Within r2SCAN+D3(BJ)-ATM, a substitutional Ga impurity at the C site (GaC) in CN in Pnnm (substituted fraction x = 1/32) is found to have a total spin moment m_s of the cell of 1 μB and a largest local spin magnetic moment μ_spin of 0.159 μB. Within DFT-PBEsol, a substitutional C impurity at the N site (CN) in PNO in P32 (16.7% C doping) is found to have a total spin moment m_s of the cell of 1 μB and a largest local spin magnetic moment μ_spin of 0.390 μB. A substitutional Ce impurity at the Sr site (CeSr) (4-fold site) in strontium hafnate in Cmcm (substituted fraction x = 1/8) was studied in DFT-PBEsol (remark: doubtful), where its total spin moment m_s of the cell equals 1.304 μB and its largest local spin magnetic moment μ_spin equals 1.109 μB. Within BEEF-vdW, a substitutional Ge impurity at the Al site (GeAl) (site 4 of 5) in GaAl5P5As in P3m1 (substituted fraction x = 1/20) (remark: doubtful: the moment doesn't fit the electron count, so bands are partly filled on this k-mesh) is found to have a total spin moment m_s of the cell of 0.778 μB and a largest local spin magnetic moment μ_spin of 0.105 μB. Within DFT (LDA), a substitutional Na impurity at the Se site (NaSe) in 2H beta-gallium(II) selenide (substituted fraction x = 1/16) (remark: doubtful: the moment doesn't fit the electron count, so bands are partly filled on this k-mesh) is found to have a total spin moment m_s of the cell of 0.622 μB and a largest local spin magnetic moment μ_spin of 0.046 μB. Within DFT-r2SCAN, a substitutional Au impurity at the Mn site (AuMn) in cesium tetrachloromanganate(II) in C2/m (substituted fraction x = 1/4) is found to have a total spin moment m_s of the cell of 4.001 μB and a largest local spin magnetic moment μ_spin of 4.504 μB. A substitutional N impurity at the O site (NO) (2-fold site) in NaBiHf2O6 in C2/m (substituted fraction x = 1/18) was studied in DFT-PBEsol, where its total spin moment m_s of the cell equals 1 μB and its largest local spin magnetic moment μ_spin equals 0.644 μB. Within r2SCAN+rVV10, a substitutional P impurity at the O site (PO) (site 1 of 5) in Ba2TiSnO6 in Pmm2 (substituted fraction x = 1/24) is found to have a total spin moment m_s of the cell of 1 μB and a largest local spin magnetic moment μ_spin of 0.447 μB. Within DFT-r2SCAN, Re substituting for Si in Zn2SiO4 in I-42d (1 in 4) is found to have a total spin moment m_s of the cell of 1.074 μB. Within DFT-PBEsol, P substituting for O (4-fold site) in fergusonite LuNbO4 in C2/c (3.12% P) is found to have a total spin moment m_s of the cell of 1 μB and a largest local spin magnetic moment μ_spin of 0.364 μB. Within r2SCAN+D3(BJ)-ATM, Li substituting for Zn in ZnSiN2 in I-42d (1 in 8) is found to have a total spin moment m_s of the cell of 1 μB and a largest local spin magnetic moment μ_spin of 0.127 μB. Cd substituting for Nb in fergusonite YNbO4 in C2/c (1 in 4) was studied in r2SCAN+rVV10, where its total spin moment m_s of the cell equals 3 μB and its largest local spin magnetic moment μ_spin equals 0.519 μB.